Crystal; Symmetry; System; Theory; Result
BaScAuS3; Cmcm; (110) surface, 3.8 Å film; HSE06; calculated direct band gap 2.586 eV
Co5 Cu1 Ga4; P4/mmm; (101) surface, d_slab = 11.1 Å; r2SCAN+rVV10; workfunction 4.3 eV